First-principles data

A neutral Ta vacancy in TaNbW2S8 in P-6m2 (48-atom cell, from the pure elements) was studied in rVV10, where its E$_f$ equals 4.89 eV.
Within TM, Ga1 Ir2 Zn1 in No. 225 (remark: doubtful) is found to have a mean density of states in a window of roughly ±0.4 eV centred on E$_F$ of 0.314 states/eV per atom.